Calculated properties

## LaRhH<sub>6</sub> in R-3m
PBEsol+DMFT results
largest lasting moment of a d shell in the paramagnet: 0.000 μB
largest instantaneous moment of a d shell: 1.129 μB